Computed values

With DFT-HSE06, we obtain for the orthorhombic Ca4AuAgN2(010) surface (Amm2) (5.3 Å thick film) (remark: doubtful: it includes the strain energy of another functional's geometry) a surface energy of 1.2 J/m2.
Calculations on the (11-20) surface of Zr2Pd3NiAl2 (P3m1) (6.3 Å film) with DFT-PBEsol yield a surface energy of 2.0 J/m2.